r²SCAN predicts that ordered Ga0.5Al0.5Sb0.5As0.5 [R3m] has a lattice parameter a of 4.176 angstrom and a lattice constant c of 20.53 angstrom.